Task: estimate the r²SCAN+rVV10 result for the 119Sn Mössbauer spectrum of BiSnSe2I [P21/m].
Answer: isomer shift against CaSnO3 or SnO2 (Sn) 3.45 mm/s, quadrupole splitting (Sn) -1.12 mm/s, field gradient Vzz (Sn) 12.1 ×10²¹ V/m² and field gradient's asymmetry (Sn) 0.86

Task: estimate the r²SCAN+U result for triclinic Sr13Mn8O30 [P-1].
Answer: mean Bader charge (Sr) 1.62 e, mean Bader charge (Mn) 1.96 e and mean Bader charge (O) -1.22 e

Q: What does r²SCAN+rVV10 give for orthorhombic Na2HgOBr2 [Cmcm]?
A: The distance to the next valence band is 0.00 eV.

Task: estimate the DFT (r2SCAN) result for orthorhombic RbBa2SbO5 [Immm].
Answer: electrons per atom (filled shells, Sb 5p) 1.1, band centre from the valence band top (filled shells, Sb 5p) -3.86 eV, electrons per atom (filled shells, O 2p) 5.3 and band centre from the valence band top (filled shells, O 2p) -1.52 eV

Task: estimate the DFT (r2SCAN) result for orthorhombic Sr2Zn3In [Fmmm].
Answer: reflectance (450 nm) 33 %, reflectance (550 nm) 62 %, reflectance (633 nm) 76 % and reflectance (650 nm) 77 %

Q: What does DFT (r2SCAN) give for hexagonal Ta3V2Ge3 [P63/mcm]?
A: The log moment slope with log volume is 19.0 and the hydrostatic bulk modulus is 185 GPa.

Q: What does DFT (r2SCAN) give for trigonal Sc3Mg2Ag4 [P-3m1]?
A: The states at the Fermi level is 0.77 per eV per atom.

Q: What does r²SCAN+rVV10 give for orthorhombic AuSb3 [Cmmm]?
A: The mean Bader charge (Au) is -0.58 e and the mean Bader charge (Sb) is 0.19 e.

Q: What does r²SCAN+rVV10 give for monoclinic Cu2PuS3 [P21/m]?
A: The plasma frequency is 0.67 eV, the rms Fermi velocity is 1.17 ×10⁵ m/s, the resistivity times mean free path is 193 ×10⁻¹⁶ Ω m², the lowest plasma frequency is 0.32 eV, the highest plasma frequency is 0.92 eV and the resistivity times mean free path along best axis is 124 ×10⁻¹⁶ Ω m².

Task: estimate the DFT (r2SCAN) result for orthorhombic Mg4In2Ga [Cmcm].
Answer: electrons per atom (filled shells, In 5s) 1.5, band centre from the Fermi level (filled shells, In 5s) -5.55 eV, electrons per atom (filled shells, In 5p) 3.0, band centre from the Fermi level (filled shells, In 5p) -2.83 eV, electrons per atom (filled shells, Ga 4s) 1.7 and band centre from the Fermi level (filled shells, Ga 4s) -5.98 eV

Task: estimate the DFT (r2SCAN) result for cubic ZrFe4Rh [F-43m].
Answer: magnetisation 1.49 T and spin polarisation at Fermi level -63 %

Task: estimate the r²SCAN+rVV10 result for orthorhombic K2GaI3 [Immm].
Answer: electrons per atom (filled shells, K 3p) 6.0, band centre from the valence band top (filled shells, K 3p) -13.17 eV, electrons per atom (filled shells, Ga 4s) 2.0, band centre from the valence band top (filled shells, Ga 4s) -3.34 eV, electrons per atom (filled shells, Ga 4p) 1.0 and electrons per atom (filled shells, I 5p) 5.5